Simulation summary

Calculations on Ca1 O12 V7 (Im-3, No. 204) with DFT-r2SCAN yield a magnetic moment per atom of 0.65 μ_B/atom.